We ran DFT-r2SCAN on cobalt gallium chromium oxide (CoGaCrO<sub>4</sub>) (space group P4<sub>1</sub>22) and found that its magnetic ordering (Curie) temperature is 90 K, its T<sub>MF</sub> is 141 K, its Θ<sub>CW</sub> is -217 K and its magnon bandwidth W is 27 meV.
When a Zn interstitial in B4 ZnO (under the most favorable growth conditions for the defect) is calculated with r2SCAN with HSE06 band edges (remark: further charges may be stable), the formation energy at the VBM for charge state +1 is 0.50 eV.